A (110) slab of Ni$_3$Co$_5$ (Cmmm) was studied in DFT (r2SCAN), where its specific surface energy equals 2.65 J/m^2.

The (100) surface of Ca4Cd3Pb (I4/mmm) was studied in DFT (r2SCAN), where its specific surface energy equals 0.66 J/m^2.

Within r2SCAN+rVV10, a (111) slab of Zn$_2$Au$_4$Y$_3$ (Amm2) is found to have a specific surface energy of 1.44 J/m^2.

A (10-14) slab of dolomite-type MnSnB$_2$O$_6$ was studied in r2SCAN+U, where its specific surface energy equals 0.97 J/m^2.

A (20-21) slab of D019 Rh$_3$Mo (P6$_3$/mmc) was studied in DFT (r2SCAN), where its specific surface energy equals 2.73 J/m^2.

Within r2SCAN+rVV10, a (2-1-13) slab of WTaAgO$_6$ (R3) is found to have a specific surface energy of 0.96 J/m^2.

The (001) surface of Mg2ZrCu (I4/mmm) was studied in DFT (r2SCAN), where its specific surface energy equals 1.20 J/m^2.

A (110) slab of AlGaO$_2$ (Ima2) was studied in DFT (r2SCAN), where its specific surface energy equals 0.51 J/m^2.

Within r2SCAN+rVV10, a (201) slab of Pb$_2$Ag$_3$Cl$_7$ (Cmc2$_1$) (remark: perhaps lowered by a distortion) is found to have a specific surface energy of 0.35 J/m^2.

Within DFT (r2SCAN), a (10-12) slab of Pt$_4$HoB (P6/mmm) is found to have a specific surface energy of 1.65 J/m^2.

A (321) slab of BiAuSr$_2$ (Fm-3m) was studied in r2SCAN+rVV10, where its specific surface energy equals 0.71 J/m^2.

Within DFT (r2SCAN), a (110) slab of Cu$_2$BaO$_2$ (I4$_1$/amd) is found to have a specific surface energy of 0.80 J/m^2.

Within DFT (r2SCAN), a (116) slab of In$_2$AgY (I4/mmm) is found to have a specific surface energy of 1.00 J/m^2.

A (10-14) slab of Al$_5$Mo (R-3c) was studied in DFT (r2SCAN), where its specific surface energy equals 1.47 J/m^2.

A (111) slab of PbCd$_3$Ho (Cmmm) was studied in DFT (r2SCAN), where its specific surface energy equals 0.80 J/m^2.

Within DFT (r2SCAN), the (111) surface of La2CoMnO6 (C2/m) is found to have a specific surface energy of 1.43 J/m^2.

Within DFT (r2SCAN), a (01-15) slab of ZrSc$_3$O (R3m) is found to have a specific surface energy of 1.37 J/m^2.

Within DFT (r2SCAN), a (10-1) slab of RuTi$_5$ (C2/m) is found to have a specific surface energy of 2.06 J/m^2.

Within r2SCAN+rVV10, a (111) slab of zinc-blende GeSi (remark: may be polar) is found to have a specific surface energy of 1.73 J/m^2.

The (001) surface of Sc4GeSe2 (Cmcm) was studied in DFT (r2SCAN), where its specific surface energy equals 0.85 J/m^2.

Within DFT (r2SCAN), a (001) slab of Ni$_7$Ca$_2$P$_4$ (Pmn2$_1$) (non-spin-polarized) is found to have a specific surface energy of 1.33 J/m^2.

The (010) surface of KSbSe2 (P-1) was studied in r2SCAN+rVV10, where its specific surface energy equals 0.21 J/m^2.

A (11-2) slab of Zr$_2$Sc$_6$O (C2/m) was studied in DFT (r2SCAN), where its specific surface energy equals 1.30 J/m^2.

Within DFT (r2SCAN), the (041) surface of Th3Cd2C (Cmmm) is found to have a specific surface energy of 1.05 J/m^2.

The (001) surface of Ba3Nb5O15 (P4/mbm) was studied in DFT (r2SCAN), where its specific surface energy equals 1.04 J/m^2.

The (0001) surface of PbSb2O6-type SrSb2O6 (P-31m) was studied in DFT (r2SCAN) (remark: may be polar), where its specific surface energy equals 2.20 J/m^2.

Within DFT (r2SCAN), a (110) slab of marcasite-type RuAs$_2$ (Pnnm) is found to have a specific surface energy of 1.59 J/m^2.

Within DFT (r2SCAN), the (116) surface of chalcopyrite MgSiP2 (I-42d) is found to have a specific surface energy of 1.05 J/m^2.

A (110) slab of monoclinic AgO was studied in DFT (r2SCAN), where its specific surface energy equals 0.98 J/m^2.

Within DFT (r2SCAN), the (0001) surface of La2NiOsO6 (R-3) (remark: perhaps lowered by a distortion) is found to have a specific surface energy of 1.17 J/m^2.

A (015) slab of PdSr$_3$Ba$_2$ (Immm) was studied in DFT (r2SCAN) (remark: perhaps lowered by a distortion), where its specific surface energy equals 0.39 J/m^2.

Within DFT (r2SCAN), a (22-1) slab of Zn$_3$TeSe$_2$ (Cc) is found to have a specific surface energy of 0.50 J/m^2.